Crystal	Symmetry	Case	Theory	Remark	Result
m-HfO2	-	Hf-site As, total spin moment of 1 μB in the -2 charge state and 0 μB in the -3 charge state	HISS	one charge is never the lowest (negative U); the same atoms are lower as another defect; such barriers missed their lab check, and real ones can be far lower	classical barrier for electron capture at charge state -2 (configuration-coordinate diagram) 0.09 eV; Marcus-theory energy barrier to electron capture, initial charge -2 0.08 eV
otherwise H-covered 4H-SiC(000-1)	-	reaction Al(CH3)3(g) → Al(CH3)2* + CH3* (dissociative adsorption) at two neighbouring top atoms (bare C and bare C), 0.98 nm² surface cell	r²SCAN+rVV10	-	Al-C bond length of the newly formed bond in the product 1.96 angstrom; bond distance of the new C-C bond in the product state 1.54 angstrom
Zn and Ta co-doped wurtzite GaN (16.7% and 8.33% of cation sites, respectively)	-	zero stress, single Ga36Zn8Ta4N48 SQS, lowest-energy unconstrained switching path found, 48 f.u. reversed	LDA	not checked against measurements	ferroelectric switching barrier 111.6 meV per formula unit
gaseous Co(CO)(NO)(OH2)	-	name: aqua(carbonyl)(nitrosyl)cobalt	binary-encounter-Bethe (BEB) theory on Hartree-Fock orbitals with an ωB97M-V threshold	not checked against measurements; its ionization threshold is unsure; Hartree-Fock's electronic state may differ from DFT's; spin-contaminated	total ionization cross section at an incident electron energy of 50 eV 9.20 Å²; total ionization cross section at an incident electron energy of 70 eV 10.5 Å²; total ionization cross section at an incident electron energy of 100 eV 11.0 Å²; total ionization cross section at an incident electron energy of 200 eV 9.88 Å²; total ionization cross section at an incident electron energy of 500 eV 6.52 Å²; total ionization cross section at an incident electron energy of 1000 eV 4.17 Å²
low-density a-InGaZnO4 (ρ = 5.53 g/cm³)	-	Zn atom (bonded to 4 O; 4.00 Å from the defect) at an O vacancy (charge +2; the missing O was bonded to 2 In and 1 Zn; nearest metals In at 2.2 Å, In at 2.4 Å, Zn at 2.6 Å, Zn at 3.7 Å and Zn at 3.7 Å)	r²SCAN	not checked against measurements; a learned potential made the glass; without the cell's charged background, about 0.2 eV higher per unit of positive charge; with the core hole its sign may differ	Zn 1s binding energy shift in the initial-state approximation, relative to the Zn mean in the pristine film 0.20 eV; defect-induced initial-state shift in the Zn 1s binding energy of the same atom 0.02 eV
α-cristobalite SiO2(101) with 4.9 single silanols per nm²	-	etch step (*O)3Si(CH3) + HF(g) + H2O(g) → (*O)2SiF(CH3) + *OH + H2O(g) (HF breaking the Si-O back bond, with H2O as the proton's relay), 1.63 nm² cell	HSE06-D3(BJ)//r²SCAN+rVV10 with a ωB97M-V cluster correction	not checked against measurements	total binding energy of the two coadsorbed reactants relative to the free molecules and surface (negative if bound) -1.26 eV; E(separated products) − E(separated reactants) 0.66 eV; ΔE_rxn from isolated reactants to adsorbed products (before desorption) 0.25 eV
wurtzite ZnO	-	vacancy–Si complex (V_Zn–Si_Zn), charge +2, spin 1, about Cs symmetry, nucleus: O with 4 Zn at 1.95 to 1.98 Å, 3.03 Å from the atom with the most spin, mean of 2 alike	r²SCAN on HSE06 geometries	in a test radical the isotropic part was over 25% off the all-electron value	isotropic part of the ¹⁷O hyperfine tensor -2.27 MHz; anisotropic ¹⁷O hyperfine coupling constant b (A∥ = a + 2b) -3.62 MHz
α-SnO	P4/nmm	Ta on Sn's site, with the pure elements as reservoirs	HSE06	an unsure finite-size correction; a hybrid suits this metal reservoir poorly; not checked against measurements	E_form (E_F at midgap) -0.44 eV; q minimizing the formation energy E_f(q) at E_F = E_g/2 above the VBM 1 e; formation energy at the VBM for charge state +2 -0.74 eV; formation energy at the VBM for charge state +1 -0.61 eV
second intermediate in the aqueous cleavage of the Si-O bond of Si(NHSiH3)2(OH)-OSiH3 (a cluster model of silicon oxynitride) by HF with H3O⁺	-	3 further explicit waters, etchant at 1 mol/L, its parts already together, associative path; at this point: adduct	ωB97M-V/SMD//B3LYP-D4	-	Si-O WBO (bond to leaving group) 0.70; IAO charge on the central Si atom 1.89 e; IAO-derived partial atomic charge on the O being displaced -1.02 e; Si-F Wiberg bond order (new bond) 0.60
diamond-cubic Ge	Fd-3m	interstitial Ti, net spin 2 μB at charge +2 and 3 μB at charge +1	HISS	-	ΔQ (+2/+1) 1.33 amu^½ Å; largest shift in atomic position between the relaxed +2 and +1 charge states 0.07 angstrom
electron-capture-induced dissociation of vapor-phase Ni(PH3) into PH3 and Ni⁻	-	-	ωB97M-V//ωB97X-D3(BJ)	not checked against measurements; unsure, as CCSD(T) disagrees; the double hybrid and the other functionals disagree	0 K thermochemical threshold energy -0.31 eV
post-reactive complex for MoOCl4 + Al(C2H5)3 → MoO(C2H5)Cl3 + Al(C2H5)2Cl (ligand exchange, gas phase)	-	S = 0	ωB97X-D3(BJ)	-	Mo-Cl bond length (bond that breaks during the reaction) 2.67 angstrom; Mayer bond order (MBO) of the Mo–Cl bond cleaved during the reaction 0.51; Al-C bond length (bond that breaks during the reaction) 3.49 angstrom; Mayer bond order (MBO) of the Al–C bond cleaved during the reaction 0.00; distance between the Mo and C atoms that become bonded in the reaction 2.10 angstrom; Mayer bond order for the molybdenum–carbon bond established in the course of the reaction 1.08
amorphous Al2O3 film surface with an areal OH density of 7.2/nm²	-	reaction C11H19O2* + H* → Hthd at a full inhibitor layer of 2,2,6,6-tetramethyl-3,5-heptanedione (enol) (bound by Hthd + OH* → C11H19O2* + H2O; 1.8 per nm²), 1.11 nm² supercell	r²SCAN+rVV10	this method missed its lab check on layers' densities and losses; one patch of a glass that a learned potential made; the slab has a lower form	reaction energy to the adsorbed products 1.37 eV; energy change of reaction, with the gaseous product released from the surface 2.80 eV; energy cost of desorbing the volatile by-product 1.44 eV
the reaction Al(CH3)3Cl* → Al(CH3)3* + Cl* on Al/Ni-terminated NiAl(110)	-	-	rev-vdW-DF2	this method missed its lab check; only an estimate, as no saddle converged	barrier height from the adsorbed reactant to the transition state 0.25 eV
OH⁻-mediated Ti–O bond scission in the TiO2 model cluster TiF3-OTi(OH)3 in water	-	hydrolytic pathway, 1 M etchant, 3 added explicit waters	ωB97M-V/SMD//B3LYP-D4	this method missed its lab check; the metal has fewer neighbors than in many solids, so may react far more easily than its film; the metal may hold too few waters; ωB97M-V's barriers on metals are below measured ones; forms with a further bridge, which can be much lower, were left out	gas-phase electronic energy component of the Gibbs free energy of activation at 25 °C 36.3 kJ mol⁻¹; solvation contribution to the Gibbs free energy of activation (implicit solvent, 25 °C) 19.8 kJ mol⁻¹; zero-point component ΔE_ZPE of the Gibbs activation energy at 25 °C -9.0 kJ mol⁻¹; ΔH‡_thermal (25 °C, excl. ZPE) 0.4 kJ mol⁻¹; −TΔS contribution to ΔG‡ at 25 °C -2.9 kJ mol⁻¹
amorphous In-Ga-Zn oxide (In:Ga:Zn = 1:4:1)	-	14 O atoms (those within 4 Å of the defect) at an O vacancy holding one H (charge +1; as H on metal; the missing O was bonded to 1 In and 2 Ga; nearest metals Ga at 1.9 Å, In at 2.5 Å, Ga at 2.9 Å, Ga at 2.9 Å and Ga at 3.3 Å)	r²SCAN	not checked against measurements; a learned potential made the glass; without the cell's charged background, about 0.2 eV higher per unit of positive charge	average initial-state O 1s BE shift vs. the same atoms in the defect-free cell 0.13 eV